Computed values

DFT-PBE gives Si6GeC5 in P31m (+2% equibiaxial strain in (0001)) a volume of 12 Å³ per atom.